First-principles data

When a Ga atom (bonded to 4 O at 1.83 to 1.88 Å) (the higher in coupling of 2 such) in In-Ga-Zn oxide (amorphous, 1:2:1 metal atomic ratio) (non-defective cell, melt-quench realization 6) is calculated with r²SCAN with semicore states (remark: such values missed their lab check; a learned potential made the glass), the quadrupole coupling C_Q of ⁷¹Ga is 11.2 MHz.
When a Ga atom (neighbours O at 1.88, 1.90, 1.98, 1.99 and 2.08 Å; nearest metal Ga at 2.95 Å; 2.54 Å from the defect) at interstitial H (charge +1; as a hydroxyl; nearest metals Ga at 2.5 Å, Ga at 2.5 Å, Ga at 3.3 Å, Zn at 3.4 Å and Ga at 3.5 Å) in In-Ga-Zn oxide (amorphous, 1:3:2 metal atomic ratio) is calculated with LAK on r²SCAN geometries (remark: such values missed their lab check; a learned potential made the glass), the quadrupole coupling C_Q of ⁷¹Ga is -13.2 MHz and the field-gradient asymmetry η is 0.61.
We ran DFT-r2SCAN on a Ga atom (with a share of the trapped electrons; neighbours O at 1.85, 1.89 and 1.95 Å; nearest metal In at 2.53 Å; 4.82 Å from the defect) at interstitial H (charge -1; as a hydroxyl; nearest metals Ga at 2.2 Å, Ga at 2.4 Å, In at 2.7 Å, In at 3.0 Å and Ga at 3.2 Å) in In-Ga-O in the amorphous phase (In:Ga at. ratio 1:5) (remark: such values missed their lab check; a learned potential made the glass; metals trap two of the electrons, and in HSE06 such forms are almost never as stable as charge +1; includes a lasting rearrangement of the glass; the sign means little, as η is near 1) and found that its quadrupole coupling C_Q of ⁷¹Ga is 18.9 MHz and its field-gradient asymmetry η is 0.89.
We ran LAK on r²SCAN geometries on a Ga atom (bonded to 4 O; 3.43 Å from the defect) at an O vacancy holding one H (charge -1; as H on metal; the missing O was bonded to 2 In and 2 Zn; nearest metals In at 1.7 Å, Zn at 1.9 Å, In at 2.1 Å, Zn at 2.4 Å and Ga at 3.4 Å) in a-InGaZnO4 obtained at a quenching rate of 3 K ps⁻¹ (remark: such values missed their lab check; a learned potential made the glass; it may ionize in a larger cell; metals trap two of the electrons, and in HSE06 such forms are almost never as stable as charge +1) and found that its quadrupole coupling C_Q of ⁷¹Ga is -17.6 MHz.
We ran DFT-r2SCAN on a Ga atom (bonded to 4 O; 3.13 Å from the defect) at interstitial H (charge -1; as H on metal; nearest metals Zn at 1.6 Å, Zn at 1.7 Å, Ga at 3.0 Å, Ga at 3.1 Å and Zn at 3.6 Å) in amorphous In-Ga-Zn oxide (In:Ga:Zn = 1:1:4) (remark: such values missed their lab check; a learned potential made the glass; usually not the lowest form at this charge) and found that its quadrupole coupling C_Q of ⁷¹Ga is 15.5 MHz and its field-gradient asymmetry η is 0.82.
When a Ga atom (bonded to 5 O; 2.56 Å from the defect) at an O vacancy with two H 2.1 and 4.1 Å away (charge +2; as one H on metal and a hydroxyl; the missing O was bonded to 1 In and 2 Ga; the metals nearest to the vacant site are Ga at 2.4 Å, In at 2.5 Å, Ga at 2.6 Å, In at 3.2 Å and In at 3.3 Å) in amorphous In-Ga-Zn oxide (In:Ga:Zn = 3:2:1) is calculated with LAK on r²SCAN geometries (remark: such values missed their lab check; a learned potential made the glass), the quadrupole coupling C_Q of ⁷¹Ga is 11.8 MHz.
We ran LAK on r²SCAN geometries on a Ga atom (bonded to 4 O; 2.34 Å from the defect) at interstitial H (charge +1; as a hydroxyl; nearest metals Ga at 2.3 Å, In at 2.8 Å, Ga at 3.0 Å, Zn at 3.1 Å and Ga at 3.2 Å) in In-Ga-Zn oxide (amorphous, 1:4:1 metal atomic ratio) (remark: such values missed their lab check; a learned potential made the glass; includes a lasting rearrangement of the glass) and found that its quadrupole coupling C_Q of ⁷¹Ga is 18.1 MHz.
When a Ga atom (bonded to 4 O; 2.57 Å from the defect) at an O vacancy holding two H (charge 0; as two H on metals; the missing O was bonded to 3 Ga; nearest metals Ga at 1.9 Å, Ga at 2.3 Å, Ga at 2.4 Å, Ga at 2.9 Å and Ga at 3.0 Å) in In-Ga-O in the amorphous phase (In:Ga at. ratio 1:2) is calculated with HSE06 on r²SCAN geometries (remark: such values missed their lab check; a learned potential made the glass), the quadrupole coupling C_Q of ⁷¹Ga is -18.2 MHz.
When a Ga atom (bonded to 5 O; 3.67 Å from the defect) at an O vacancy (charge +2; the missing O was bonded to 3 Ga; nearest metals Ga at 1.9 Å, Ga at 2.2 Å, Ga at 2.9 Å, Ga at 3.0 Å and Ga at 3.2 Å) in amorphous Ga2O3 is calculated with HSE06 on r²SCAN geometries (remark: such values missed their lab check; a learned potential made the glass; includes a lasting rearrangement of the glass), the quadrupole coupling C_Q of ⁷¹Ga is -11.2 MHz.
When a Ga atom (bonded to 5 O; 3.15 Å from the defect) at an O vacancy holding two H (charge +2; as one H on metal and a hydroxyl; the missing O was bonded to 2 Ga and 2 Zn; nearest metals Ga at 1.7 Å, Ga at 2.3 Å, Zn at 2.4 Å, Zn at 2.5 Å and Ga at 3.5 Å) in Ga-Zn-O in the amorphous phase (Ga:Zn at. ratio 2:1) is calculated with DFT-r2SCAN (remark: such values missed their lab check; a learned potential made the glass), the quadrupole coupling C_Q of ⁷¹Ga is 15.7 MHz and the field-gradient asymmetry η is 0.37.
We ran DFT-r2SCAN on a Ga atom (with a share of the trapped electrons; neighbours O at 1.90, 1.90, 2.02 and 2.18 Å; nearest metal In at 2.65 Å; 1.71 Å from the defect) at an O vacancy with one H 3.3 Å away (charge -1; as H on metal; the missing O was bonded to 1 In and 2 Ga; the metals nearest to the vacant site are In at 1.5 Å, Ga at 1.7 Å, Ga at 2.7 Å, Ga at 3.5 Å and In at 3.7 Å) in amorphous In-Ga oxide (In:Ga = 1:1) (remark: such values missed their lab check; a learned potential made the glass; metals trap two of the electrons, and in HSE06 such forms are almost never as stable as charge +1) and found that its quadrupole coupling C_Q of ⁷¹Ga is 12.2 MHz and its field-gradient asymmetry η is 0.40.
When a Ga atom (bonded to 4 O; 2.78 Å from the defect) at an O vacancy (charge +2; the missing O was bonded to 1 Ga and 2 Zn; nearest metals Zn at 1.8 Å, Ga at 2.4 Å, Zn at 2.5 Å, Zn at 2.7 Å and Ga at 2.8 Å) in In-Ga-Zn oxide (amorphous, 1:3:6 metal atomic ratio) is calculated with HSE06 on r²SCAN geometries (remark: such values missed their lab check; a learned potential made the glass; includes a lasting rearrangement of the glass), the quadrupole coupling C_Q of ⁷¹Ga is 12.3 MHz.
We ran LAK on r²SCAN geometries on a Ga atom (bonded to 4 O at 1.79 to 1.91 Å) in Ga-Zn-O in the amorphous phase (Ga:Zn at. ratio 5:1) (non-defective cell, melt-quench realization 3) (remark: such values missed their lab check; a learned potential made the glass) and found that its quadrupole coupling C_Q of ⁷¹Ga is -23.7 MHz.
We ran HSE06 on r²SCAN geometries on a Ga atom (bonded to 4 O; 3.77 Å from the defect) at an O vacancy (charge 0; the missing O was bonded to 1 Ga and 3 Zn; nearest metals Zn at 1.5 Å, Ga at 1.7 Å, Zn at 2.2 Å, Zn at 2.2 Å and Zn at 3.3 Å) in Ga-Zn-O in the amorphous phase (Ga:Zn at. ratio 1:2) (remark: such values missed their lab check; a learned potential made the glass) and found that its quadrupole coupling C_Q of ⁷¹Ga is 17.6 MHz.
When a Ga atom (bonded to 4 O at 1.85 to 1.96 Å) in In-Ga-O in the amorphous phase (In:Ga at. ratio 2:1) (non-defective cell, melt-quench realization 8) is calculated with r²SCAN with semicore states (remark: such values missed their lab check; a learned potential made the glass), the quadrupole coupling C_Q of ⁷¹Ga is 18.5 MHz.
When a Ga atom (bonded to 4 O; 3.71 Å from the defect) at an O vacancy (charge 0; the missing O was bonded to 3 In and 1 Ga; nearest metals Ga at 1.6 Å, In at 2.0 Å, In at 2.3 Å, In at 2.7 Å and Ga at 3.4 Å) in In-Ga-O in the amorphous phase (In:Ga at. ratio 3:1) is calculated with HSE06 on r²SCAN geometries (remark: such values missed their lab check; a learned potential made the glass; it may ionize in a larger cell), the quadrupole coupling C_Q of ⁷¹Ga is -17.8 MHz.
When a Ga atom (bonded to 4 O at 1.82 to 1.87 Å) (the higher in coupling of 2 such) in In-Ga-Zn oxide (amorphous, 2:3:1 metal atomic ratio) (non-defective cell, melt-quench realization 5) is calculated with LAK on r²SCAN geometries (remark: such values missed their lab check; a learned potential made the glass), the quadrupole coupling C_Q of ⁷¹Ga is 7.5 MHz.
When a Ga atom (bonded to 4 O; 3.78 Å from the defect) at interstitial H (charge -1; as a hydroxyl; nearest metals Zn at 2.4 Å, Ga at 2.4 Å, Zn at 2.4 Å, Zn at 2.6 Å and Ga at 3.2 Å) in Ga-Zn-O in the amorphous phase (Ga:Zn at. ratio 1:1) is calculated with DFT-r2SCAN (remark: such values missed their lab check; a learned potential made the glass; metals trap two of the electrons; includes a lasting rearrangement of the glass), the quadrupole coupling C_Q of ⁷¹Ga is -13.9 MHz and the field-gradient asymmetry η is 0.34.
We ran HSE06 on r²SCAN geometries on a Ga atom (bonded to 4 O; 3.51 Å from the defect) at interstitial H (charge -1; as H on metal; nearest metals In at 1.8 Å, In at 1.9 Å, In at 3.1 Å, In at 3.3 Å and Ga at 3.4 Å) in In-Ga-Zn oxide (amorphous, 3:1:1 metal atomic ratio) (remark: such values missed their lab check; a learned potential made the glass; usually not the lowest form at this charge) and found that its quadrupole coupling C_Q of ⁷¹Ga is 14.1 MHz.
We ran HSE06 on r²SCAN geometries on a Ga atom (bonded to 4 O; 3.70 Å from the defect) at an O vacancy with one H 4.8 Å away (charge -1; as H on metal; the missing O was bonded to 1 In and 2 Zn; the metals nearest to the vacant site are In at 1.4 Å, Zn at 2.0 Å, Zn at 2.5 Å, Zn at 3.1 Å and Zn at 3.3 Å) in amorphous In-Ga-Zn oxide (In:Ga:Zn = 1:1:2) (remark: such values missed their lab check; a learned potential made the glass; metals trap two of the electrons, and in HSE06 such forms are almost never as stable as charge +1) and found that its quadrupole coupling C_Q of ⁷¹Ga is 32.7 MHz.